## Ti6GaC [R-3]
DFT-PBEsol results
magnetic moment: 0.00 μ_B/atom